At the r2SCAN meta-GGA level, dilute-limit Rh incorporation in C40 TaSi2 (remark: it replaces Ta; with a chemical potential of -1.38 eV for the replaced atom) shows a solution energy relative to the elemental solute of -0.33 eV.